r2SCAN+rVV10 on rev-vdW-DF2 geometries predicts that an ordered monolayer of the alkyne C20H38 (C-H* + R-C≡CH → C-CH=CHR*, R = octadecyl) on H-terminated (111) face of diamond, one H on every top C atom (remark: this kind of calculation missed its lab check) has a packing density with the lowest energy per molecule (out of 3.65, 4.56 and 5.21) of 5.21 molecules/nm².

PBEsol gives a single W adatom at a close-packed step of Rh(100) (remark: the same calculation in r2SCAN+rVV10 missed its lab check on barriers; the adatom is metastable, as it's lower once it enters or rearranges the surface) a hopping barrier on the upper terrace of 1.671 eV, a hopping barrier along the step's foot of 1.061 eV, a barrier for descending the step by a hop, from its upper edge of 2.252 eV, a Ehrlich-Schwoebel barrier by a hop (descent saddle less terrace saddle) of 0.920 eV, a barrier for descending the step by exchange, from its upper edge of 0.508 eV and a Ehrlich-Schwoebel barrier by exchange (descent saddle less terrace saddle) of -0.825 eV.

HSE06-D3(BJ)//r2SCAN+rVV10 gives the etch step CH2F2(g) → CH2F (on 1 Ni and 1 O) + F (on 1 Ni) (CH2F2 breaking its C-F bond) on bare NiO(100) (1.38 nm² cell) (remark: not checked against measurements; no Hubbard U) an adsorption energy before reaction (negative if bound) of -0.31 eV and a reaction energy (from the separated reactants to the product) of -0.18 eV.

HSE06 on r2SCAN geometries gives an In atom (bonded to 5 O at 2.04 to 2.35 Å) in amorphous In-Ga-Zn oxide (In:Ga:Zn = 1:2:1) (defect-free, quenched sample 5) (remark: such values missed their lab check, which had only other elements; a learned potential made the glass) a quadrupole coupling C_Q of ¹¹⁵In of 385 MHz.

RPBE//r2SCAN+rVV10 gives the etch step HCl(g) → Cl (on 1 Zr) + H (on 1 O), with the surface's Zr-F, Zr-F and Zr-F formed, and F-Zr, Zr-F and Zr-F parted (HCl splitting its H-Cl bond, starting over Zr and O) on fluorinated (-111) surface of monoclinic ZrO2 (18.0 F per nm²) (in-plane cell area of 1.33 nm²) (remark: not checked against measurements; the surface is metastable, as it has a lower form) an adsorption energy before reaction (negative if bound) of 0.29 eV and a reaction energy (from the separated reactants to the product) of 1.72 eV.

rev-vdW-DF2 with HSE06 band edges gives vanadium (V, which isn't a vacancy) on Si's site in zinc-blende GeSi [F-43m] (with the pure elements as reservoirs) (remark: not checked against measurements) a formation energy with Fermi level in mid gap of 2.21 eV and a most stable charge with Fermi level in mid gap of -1 e.

DD-r2SCAN predicts that Ca on Ga's site next to Mg on Ga's site in wurtzite GaN [P63mc] (in its lowest form at each charge) (remark: not checked against measurements) has a relaxation volume (charge 0) of 14.3 Å³, a slope of the formation energy with tensile biaxial strain in the (001) plane (charge 0) of -351 meV/%, a slope of the formation energy with tensile strain under uniaxial stress along [100] (charge 0, minimum over orientations) of -120 meV/% and a slope of the formation energy with tensile strain under uniaxial stress along [100] (charge 0, maximum over orientations) of -116 meV/%.

PBEsol on HSE06 geometries predicts that a Hf–Ge defect pair (Hf_Al–Ge_Al) in α-aluminium oxide (charge -1, spin 1/2, about C3 symmetry, nucleus: Al with 6 O at 1.85 to 1.98 Å, 4.73 Å from the atom with the most spin, mean of 3 alike) has a quadrupole coupling eQVzz/h of ²⁷Al of 2.19 MHz and a net spin on the atom (in its Voronoi cell) of 0.002 electrons.